First-principles data

Formula; Space group; System; Method; Remark; Result
W₃MoO₁₂; I4mm; -; HSE06; -; theoretical energy band gap 1.46 eV
Sn₃Ge₃Se₅Te; P4mm; under biaxial strain of +1.6% in the (001) plane, other dimensions fixed; HSE06; -; "theoretical E_g^dir 0.625 eV; E(ε) − E(0) 5.240 meV/atom; mean in-plane stress σ_∥ (positive = tensile) 2.046 GPa"
K₂BiRuO₆; Fm3̄m; -; r2SCAN+SOC; -; net magnetic moment μ 0.11 μB/atom
CoIn2TiO6; R3; -; PBEsol+DMFT; -; "highest long-lived on-site d-electron moment in the paramagnetic (PM) phase 2.856 μB; max. instantaneous d moment 2.884 μB"
La2LuAg; I4/mmm; -; MACE-MPA-0 (machine-learned potential); -; ΔH_f -0.14 eV atom⁻¹
Te₂Se; P6₃mc; Cmc2₁ starting structure; HSE06+D3(BJ); doubtful: it includes the strain energy of another functional's geometry; ΔH_f 0.09 eV atom⁻¹
Hf₃VO₈; P4̄m2; -; SCAN; -; largest local magnetic moment (spin contribution) 1.103 μB
Ca₃Mo₂O₇; I4/mmm; -; PBEsol+DMFT; -; "highest long-lived on-site d-electron moment in the paramagnetic (PM) phase 0.572 μB; max. instantaneous d moment 1.763 μB; quasiparticle mass renormalisation 1.543"